Computed values

Formula  Symmetry  System  Method  Remark  Result
gaseous Ga(O)H  -  name: hydridooxogallium  binary-encounter-Bethe (BEB) theory on G0W0 levels//ωB97X-D3(BJ)  not checked against measurements  E(σ_max) for electron-impact ionization 83 eV
indium zinc oxide (amorphous, 1 In per 3 Zn)  -  O atom (neighbours Zn at 1.97 Å (which has 4 O), Zn at 2.00 Å (4 O), Zn at 2.03 Å (4 O), Zn at 2.15 Å (4 O); 2.53 Å from the defect) at an O vacancy (charge +2; the missing O was bonded to 4 Zn; nearest metals Zn at 2.2 Å, Zn at 2.4 Å, Zn at 2.5 Å, Zn at 2.8 Å and Zn at 3.5 Å), spectral broadening 1 eV, measured ZnO peak used as the energy calibration standard  LAK with a full core hole on r2SCAN geometries  not checked against measurements; a learned potential made the glass  oxygen K-edge photoabsorption cross section at peak 1 of 4 0.78 Mb; O K-edge XAS peak cross-section (peak 2 of 4) 1.10 Mb; oxygen K-edge X-ray absorption cross section at peak 3 of 4 0.56 Mb; absolute height of the 4th of 4 oxygen K-edge XAS peaks 0.45 Mb
Ir(111), with a quarter layer of O in fcc hollows (2×2)  -  surface Ir atom (bonded to 9 Ir, and to O of the adsorbate; 1.2 Å below the adsorbate-free surface's top heavy atom) beside reacted MoOCl4 (split into Cl3MoO (on Ir and O) and Cl (on Ir)), coverage 0.98 per nm²  r2SCAN ΔSCF on r2SCAN+rVV10 geometries  its lab check passed, but had no case like this; other products may be lower  Ir 4f7/2 core-level binding energy (CLBE, Fermi-level reference, aligned to one measured peak) 60.59 eV; EB(Ir 4f7/2) − EB(substrate Ir 4f7/2) -0.21 eV; Ir 4f7/2 CLS in the initial-state approximation, relative to the substrate peak -0.25 eV; final-state contribution to the Ir 4f7/2 core-level shift relative to the substrate peak 0.04 eV
ordered Mg0.75Cd0.25Te  P-43m, cubic  As at the Mg position, chemically ordered alloy, elemental reservoirs (Δμi = 0 for all species)  hybrid DFT (HSE06)  not checked against measurements  E_form (EF at midgap) 3.48 eV; q minimizing the formation energy E_f(q) at EF = Eg/2 above the VBM 1 e; charge-state +1 formation energy (EF at the VB maximum) 2.10 eV; charge-state 0 formation energy (EF at the VB maximum) 3.75 eV; charge-state -1 formation energy (EF at the VB maximum) 5.81 eV; charge-state -2 formation energy (EF at the VB maximum) 8.54 eV